Simulation summary

formula & space group & case & method & remark & result \\
\hline
gallium mononitride & P6$_3$mc, #186 & (a+c)-type threading dislocation, b = 1/3⟨11-23⟩, line direction [0001], slip plane (1-100), lowest-energy core found, dislocation dipole with 17 Å core separation & DFT (r2SCAN) & not checked against measurements & prelogarithmic energy factor 2.103 eV/Å; excess volume per unit length of dislocation line 0.5 Å³/Å \\
BP & F-43m & Frank partial of vacancy type, Burgers vector 1/3⟨111⟩, line along ⟨110⟩, fault plane (111), core structure: 5/7 ring, with every atom fourfold, dipole array with cores 13 Å apart & DFT (r2SCAN) & not checked against measurements & prelogarithmic energy factor 0.687 eV/Å; excess volume per unit length, mean of the B and P cores 1.9 Å³/Å \\
germanium & Fd-3m, #227 & 60° perfect dislocation, Burgers vector 1/2⟨110⟩, line along ⟨110⟩, glide plane (111), core structure: glide set, with a 5/7 ring and a single period, dipole array with cores 20 Å apart & DFT (r2SCAN) & not checked against measurements & prelogarithmic energy factor 0.515 eV/Å; excess volume per unit length of dislocation line 2.2 Å³/Å \\
carbon & Fd-3m, #227 & Frank partial bounding an intrinsic stacking fault, b = 1/3⟨111⟩, ξ = ⟨110⟩, SF plane (111), best core geometry from the search, dipole configuration under periodic boundary conditions, core spacing 11 Å & DFT (r2SCAN) & not checked against measurements & prelogarithmic energy factor 1.253 eV/Å; excess volume per unit length of dislocation line 2.8 Å³/Å \\
indium monophosphide & F-43m, #216 & undissociated screw dislocation, Burgers vector 1/2⟨110⟩, line along ⟨110⟩, core structure: glide set, reconstructed with a double period, dipole array with cores 20 Å apart & DFT (r2SCAN) & not checked against measurements & prelogarithmic energy factor 0.277 eV/Å; excess volume per unit length of dislocation line 1.7 Å³/Å \\